First-principles data

r2SCAN predicts that Ti$_{\mathrm{Ni}}$ in CuAl2-type NiTa$_{2}$ (substitution level 1/8) has a substitutional energy of 2.0 eV.